Computed values

a collision-limit estimate on CCSD(T)//PBE0-D3(BJ) predicts that the gas-phase reaction PMe2(NEt2) → PMe2 + NEt2 (remark: not checked against measurements) has a log10 k_∞ (s⁻¹), upper bound, 200 °C of -11.9, a log10 k_∞ (s⁻¹), upper bound, 300 °C of -6.4 and a log10 k_∞ (s⁻¹), upper bound, 400 °C of -2.5.
a collision-limit estimate on ωB97M(2)//PBE0-D3(BJ) predicts that the gas-phase reaction IrCp(C2H4)(CO) → IrCp(CO) + C2H4 (remark: not checked against measurements; a ground state's spin is unsure) has a log10 k_∞ (s⁻¹), upper bound, 200 °C of -10.7, a log10 k_∞ (s⁻¹), upper bound, 300 °C of -5.5 and a log10 k_∞ (s⁻¹), upper bound, 400 °C of -1.8.
a collision-limit estimate on r2SCAN-D4//PBE0-D3(BJ) gives the gas-phase reaction InMe2(OMe) → InMe2 + OMe (remark: not checked against measurements) a log10 k_∞ (s⁻¹), upper bound, 200 °C of -15.2, a log10 k_∞ (s⁻¹), upper bound, 300 °C of -9.3 and a log10 k_∞ (s⁻¹), upper bound, 400 °C of -5.1.
a collision-limit estimate on r2SCAN-D4//PBE0-D3(BJ) predicts that the gas-phase reaction [La(NCO)3]2 → 2 La(NCO)3 (remark: not checked against measurements; the dimer is a loose pair) has a log10 k_∞ (s⁻¹), upper bound, 200 °C of -6.4, a log10 k_∞ (s⁻¹), upper bound, 300 °C of -1.7 and a log10 k_∞ (s⁻¹), upper bound, 400 °C of 1.6.
a collision-limit estimate on CCSD(T)//PBE0-D3(BJ) predicts that the gas-phase reaction Sn(nPr)4 → Sn(nPr)3 + nPr (remark: not checked against measurements) has a log10 k_∞ (s⁻¹), upper bound, 200 °C of -9.4, a log10 k_∞ (s⁻¹), upper bound, 300 °C of -4.0 and a log10 k_∞ (s⁻¹), upper bound, 400 °C of -0.1.
a collision-limit estimate on PBE0-D3(BJ) predicts that the gas-phase reaction [Zn(OEt)2]2 → 2 Zn(OEt)2 (remark: not checked against measurements) has a log10 k_∞ (s⁻¹), upper bound, 200 °C of 1.3, a log10 k_∞ (s⁻¹), upper bound, 300 °C of 4.5 and a log10 k_∞ (s⁻¹), upper bound, 400 °C of 6.7.
a collision-limit estimate on PBE0-D3(BJ) predicts that the gas-phase reaction [ZnMe(OtBu)]2 → 2 ZnMe(OtBu) (remark: not checked against measurements) has a log10 k_∞ (s⁻¹), upper bound, 200 °C of 2.6, a log10 k_∞ (s⁻¹), upper bound, 300 °C of 5.6 and a log10 k_∞ (s⁻¹), upper bound, 400 °C of 7.7.
a collision-limit estimate on PBE0-D3(BJ) predicts that the gas-phase reaction TiCl(NMe2)3 → Ti(NMe2)3 + Cl (remark: not checked against measurements) has a log10 k_∞ (s⁻¹), upper bound, 200 °C of -35.0, a log10 k_∞ (s⁻¹), upper bound, 300 °C of -25.9 and a log10 k_∞ (s⁻¹), upper bound, 400 °C of -19.5.
a collision-limit estimate on r2SCAN-D4//PBE0-D3(BJ) gives the gas-phase reaction SnH3(OH) → SnH2(OH) + H (remark: not checked against measurements) a log10 k_∞ (s⁻¹), upper bound, 200 °C of -16.0, a log10 k_∞ (s⁻¹), upper bound, 300 °C of -10.2 and a log10 k_∞ (s⁻¹), upper bound, 400 °C of -6.2.
a collision-limit estimate on r2SCAN-D4//PBE0-D3(BJ) gives the gas-phase reaction MoO(NEt2)4 → MoO(NEt2)3 + NEt2 (remark: not checked against measurements) a log10 k_∞ (s⁻¹), upper bound, 200 °C of 5.8, a log10 k_∞ (s⁻¹), upper bound, 300 °C of 8.6 and a log10 k_∞ (s⁻¹), upper bound, 400 °C of 10.6.
a collision-limit estimate on ωB97M-V//PBE0-D3(BJ) predicts that the gas-phase reaction Sn(SH)4 → Sn(SH)3 + SH (remark: not checked against measurements) has a log10 k_∞ (s⁻¹), upper bound, 200 °C of -13.2, a log10 k_∞ (s⁻¹), upper bound, 300 °C of -7.8 and a log10 k_∞ (s⁻¹), upper bound, 400 °C of -3.9.
a collision-limit estimate on ωB97M-V//PBE0-D3(BJ) predicts that the gas-phase reaction AsMe2(SH) → AsMe2 + SH (remark: not checked against measurements) has a log10 k_∞ (s⁻¹), upper bound, 200 °C of -12.1, a log10 k_∞ (s⁻¹), upper bound, 300 °C of -6.9 and a log10 k_∞ (s⁻¹), upper bound, 400 °C of -3.3.
a collision-limit estimate on ωB97M-V//PBE0-D3(BJ) gives the gas-phase reaction [GaMe2(NH2)]2 → 2 GaMe2(NH2) (remark: not checked against measurements) a log10 k_∞ (s⁻¹), upper bound, 200 °C of 0.7, a log10 k_∞ (s⁻¹), upper bound, 300 °C of 4.1 and a log10 k_∞ (s⁻¹), upper bound, 400 °C of 6.5.
a collision-limit estimate on ωB97M-V//PBE0-D3(BJ) gives the gas-phase reaction GeCl(OH)3 → GeCl(OH)2 + OH (remark: not checked against measurements) a log10 k_∞ (s⁻¹), upper bound, 200 °C of -28.2, a log10 k_∞ (s⁻¹), upper bound, 300 °C of -20.1 and a log10 k_∞ (s⁻¹), upper bound, 400 °C of -14.4.
a collision-limit estimate on CCSD(T)//PBE0-D3(BJ) gives the gas-phase reaction ScCp2(NEtMe) → ScCp2 + NEtMe (remark: not checked against measurements) a log10 k_∞ (s⁻¹), upper bound, 200 °C of -15.8, a log10 k_∞ (s⁻¹), upper bound, 300 °C of -9.5 and a log10 k_∞ (s⁻¹), upper bound, 400 °C of -5.0.
a collision-limit estimate on CCSD(T)//PBE0-D3(BJ) gives the gas-phase reaction InMeCl2 → InCl2 + Me (remark: not checked against measurements) a log10 k_∞ (s⁻¹), upper bound, 200 °C of -10.9, a log10 k_∞ (s⁻¹), upper bound, 300 °C of -5.8 and a log10 k_∞ (s⁻¹), upper bound, 400 °C of -2.2.
a collision-limit estimate on PBE0-D3(BJ) gives the gas-phase reaction [Li(OtBu)]2 → 2 Li(OtBu) (remark: not checked against measurements) a log10 k_∞ (s⁻¹), upper bound, 200 °C of -9.8, a log10 k_∞ (s⁻¹), upper bound, 300 °C of -5.0 and a log10 k_∞ (s⁻¹), upper bound, 400 °C of -1.6.
a collision-limit estimate on r2SCAN-D4//PBE0-D3(BJ) predicts that the gas-phase reaction AlMe3(NMe3) → AlMe3 + NMe3 (remark: not checked against measurements) has a log10 k_∞ (s⁻¹), upper bound, 200 °C of 6.3, a log10 k_∞ (s⁻¹), upper bound, 300 °C of 8.4 and a log10 k_∞ (s⁻¹), upper bound, 400 °C of 9.8.
a collision-limit estimate on ωB97M(2)//PBE0-D3(BJ) gives the gas-phase reaction SiH2Cl2 → SiHCl2 + H (remark: not checked against measurements) a log10 k_∞ (s⁻¹), upper bound, 200 °C of -25.5, a log10 k_∞ (s⁻¹), upper bound, 300 °C of -18.0 and a log10 k_∞ (s⁻¹), upper bound, 400 °C of -12.8.
a collision-limit estimate on r2SCAN-D4//PBE0-D3(BJ) predicts that the gas-phase reaction MgCp(NEtMe) → MgCp + NEtMe (remark: not checked against measurements) has a log10 k_∞ (s⁻¹), upper bound, 200 °C of -10.6, a log10 k_∞ (s⁻¹), upper bound, 300 °C of -5.6 and a log10 k_∞ (s⁻¹), upper bound, 400 °C of -2.0.
a collision-limit estimate on PBE0-D3(BJ) gives the gas-phase reaction GaH2(NEtMe) → GaH2 + NEtMe (remark: not checked against measurements) a log10 k_∞ (s⁻¹), upper bound, 200 °C of -16.5, a log10 k_∞ (s⁻¹), upper bound, 300 °C of -10.4 and a log10 k_∞ (s⁻¹), upper bound, 400 °C of -6.1.
a collision-limit estimate on ωB97M(2)//PBE0-D3(BJ) gives the gas-phase reaction MnCp(CO)2(PF3) → MnCp(CO)(PF3) + CO (remark: not checked against measurements; far from the other functionals; a ground state's spin is unsure) a log10 k_∞ (s⁻¹), upper bound, 200 °C of -16.6, a log10 k_∞ (s⁻¹), upper bound, 300 °C of -10.3 and a log10 k_∞ (s⁻¹), upper bound, 400 °C of -6.0.
a collision-limit estimate on ωB97M-V//PBE0-D3(BJ) gives the gas-phase reaction AlMe2Cl(OH2) → AlMe2Cl + H2O (remark: not checked against measurements) a log10 k_∞ (s⁻¹), upper bound, 200 °C of 8.1, a log10 k_∞ (s⁻¹), upper bound, 300 °C of 9.6 and a log10 k_∞ (s⁻¹), upper bound, 400 °C of 10.6.
a collision-limit estimate on CCSD(T)//PBE0-D3(BJ) gives the gas-phase reaction YCl2(NEtMe) → YCl2 + NEtMe (remark: not checked against measurements) a log10 k_∞ (s⁻¹), upper bound, 200 °C of -21.9, a log10 k_∞ (s⁻¹), upper bound, 300 °C of -14.7 and a log10 k_∞ (s⁻¹), upper bound, 400 °C of -9.6.